Simulation summary

With transition-state theory on rev-vdW-DF2//r2SCAN+rVV10, we obtain for bis(ethylcyclopentadienyl)ruthenium adsorbed on a full inhibitor layer of 3-hexyne (bound by hexyne → C6H9* + ½ H2; 3.4 per nm²) on bare Co(0001) slab (cell footprint 1.47 nm², gas pressure set to 10 Pa) (remark: not checked against measurements; with estimated vibrations) a common logarithm of the fraction of sites occupied by the intact molecule at equilibrium at 250 °C, disregarding reactions of -9.1. Calculations on an AlMo3(111) slab (space group Pm-3n) (outer planes as cut: Al/Mo3/Al/Mo3 at depths of 0.0/0.7/1.4/2.1 Å) with rev-vdW-DF2 (remark: not checked against measurements) yield a surface energy γ (at mid-range chemical potentials) of 3.16 J/m², a surface energy γ (Al-poor limit) of 3.21 J/m² and a surface energy γ (Al-rich limit) of 3.11 J/m². With BEEF-vdW on rev-vdW-DF2 geometries, we obtain for an ordered monolayer of the sulfonic acid C18H38O3S (R-SO3H → RSO3* + H*, R = octadecyl, H* on a surface anion) on bare monoclinic HfO2(-111) (2.29 molecules per nm², 1 per cell) (remark: not checked against measurements) an energy of reaction per attached molecule starting from the unfunctionalised substrate and the gas (negative if downhill) of -3.86 eV. With DFT (r2SCAN), we obtain for an In atom (bonded to 6 O; 3.98 Å from the defect) at interstitial H (charge +1; as a hydroxyl; nearest metals Ga at 2.3 Å, In at 2.5 Å, Ga at 2.7 Å, Ga at 2.8 Å and In at 3.1 Å) in non-crystalline In-Ga oxide of metal composition In:Ga = 1:2 (remark: such values missed their lab check, which had only other elements; a learned potential made the glass) a ¹¹⁵In nuclear quadrupole coupling constant (C_Q) of -359 MHz and an electric field gradient asymmetry parameter of 0.77. With PBE0-D3(BJ)//ωB97X-D3(BJ), we obtain for the gas-phase dissociative ionization e⁻ + Hf(vinyl)Cl3 → HfCl3⁺ + C2H3 + 2 e⁻ (remark: not checked against measurements) a thermochemical threshold at 0 K of 11.40 eV. Calculations on the reaction Si-N + HF → Si-F + H-N of one molecule with one Si-N bond in non-crystalline SiCN hydrogenated to 39 at.% H (cell formula Si36N22C28H54) (a single 1.73 Å bond taken as typical, Si under attack has 1 Si–H and 3 Si–N bonds, leaving N bridges 3 Si with angles of 100° and 131° to the attacked bond) with PBE0-D3(BJ) on r2SCAN+rVV10 geometries (remark: the same calculation in r2SCAN+rVV10 missed its lab check on reaction energies; the glass is a bond-switching model; the attacked bond doesn't fully break) yield an energy of the product minus that of the free molecule plus the empty glass of -0.21 eV. With HSE06-D3(BJ)//r2SCAN+rVV10 with a CCSD(T) cluster correction, we obtain for the etch step (*Ge)2(*GeH)GeH + MeOH(g) → (*Ge)2(*GeH)Ge(OCH3) + H2(g) (MeOH replacing H) on Ge(100)-(2×1), with one H on each dimer atom (1.28 nm² cell) (remark: r2SCAN+rVV10 missed its lab check on barriers) a reaction barrier measured from the adsorbed initial state of 1.98 eV, a transition state energy ETS referenced to the free reactants of 1.69 eV, a reverse barrier from the adsorbed products of 1.90 eV and an overall energy barrier (largest increase from any state to a subsequent one, including desorption) of 1.98 eV. Calculations on the reaction Si-C + HF → Si-F + H-C of one molecule with one Si-C bond in a-SiBCN containing 8 at.% H (Si28B24N54C8H10 cell) (at one 1.77 Å bond picked for a low product, with the attacked Si bonded to 2 N and 1 C, and the leaving C to 1 B and 2 Si at angles of 110° and 117° to the bond) with r2SCAN+rVV10 (remark: this method missed its lab check on reaction energies; the glass is a bond-switching model; other bonds change too; this glass's gap and easiest reactions may be those of defects; the molecule splits at another bond first; the attacked bond doesn't fully break) yield a Gibbs energy of reaction ΔrG (25 °C, all partial pressures 1 bar) of -2.99 eV, a Gibbs energy of reaction ΔrG (400 °C, all partial pressures 1 bar) of -2.38 eV and a Gibbs energy of reaction ΔrG (900 °C, all partial pressures 1 bar) of -1.59 eV. Calculations on a H_i-V_In pair in zinc-blende indium(III) phosphide (defect charge -2, point group C3v) with DFT (r2SCAN) yield a length of the H–P bond at the defect center in a supercell of 64 lattice sites with single-k-point sampling of 1.417 Å and a total spin magnetic moment of 0 μB. Calculations on a-Co80Si20 (melt-quenched, begun with parallel moments, atoms at rest) with r2SCAN + Kubo-Greenwood on PBEsol geometries (remark: the same calculation in PBEsol missed its lab check on glasses; this functional tends to overestimate metals' moments; a learned potential made the glass) yield a residual resistivity of one spin channel alone (spin parallel to the starting moments) of 150 μΩ cm and a residual resistivity of one spin channel alone (spin antiparallel to the starting moments) of 370 μΩ cm. With r2SCAN+rVV10, we obtain for the reaction Ru(tmm)(CO)3 → Ru(tmm)(CO)2* + CO (Ru(tmm)(CO)3 = tricarbonyl(trimethylenemethane)ruthenium) at a full inhibitor layer of (dimethylamino)trimethylsilane (bound by SiMe3(NMe2) + H* → SiC3H9* + C2H7N; 0.7 per nm²) on SiOCH model surface of methylated a-SiO2 (2.8 Si-CH3/nm², 1.4 OH/nm²) (slab cell with a surface area of 1.45 nm²) (remark: one patch of a glass that a learned potential made; the slab may have a lower form) a Bader partial charge on the reacting O atom in the transition-state structure of -1.67 e, a Bader partial charge on the reacting Ru atom in the transition-state structure of 0.86 e and a Bader partial charge on the reacting C atom in the transition-state structure of 1.16 e. Calculations on the Al vacancy on Al-terminated D019 Al3Y(10-11) (unreconstructed surface, lowest-energy termination) with DFT (PBEsol) (remark: the same calculation in r2SCAN missed its lab check on pure metals' adatoms; this ideal face wouldn't be stable in equilibrium) yield a barrier height for migration along the [010] direction of 1.53 eV, a Q∥ (E_f + Em) for diffusion parallel to [010], stoichiometric crystal at 300 °C of 1.76 eV, a migration energy barrier transverse to [010] of 1.76 eV and a diffusion activation energy Q = E_f + Em across [010], stoichiometric crystal at 300 °C of 1.99 eV.